Calculated properties

rVV10 predicts that CrAlS3 [Cmc2_1] has an average electron effective mass of 1.04 m_e. PBEsol gives MgHgS2 [R-3m] (remark: doubtful) an average electron effective mass of 0.27 m_e. PBEsol gives CdScGaSe2Te2 [C2] an average electron effective mass of 0.57 m_e. PBEsol gives CsNa4Cl5 [Immm] an average electron effective mass of 0.41 m_e. LAK predicts that MgBeSn2P2As2 [P1] (remark: doubtful) has an average electron effective mass of 0.26 m_e. LDA predicts that Ca2MgH6 [P-3m1] (remark: doubtful) has an average electron effective mass of 0.47 m_e. mTASK predicts that BaSr2As2 [P-3m1] (remark: doubtful) has an average electron effective mass of 0.83 m_e. HSE06 predicts that Cd2Mg3S3Se2 [Imm2] has an average electron effective mass of 0.21 m_e.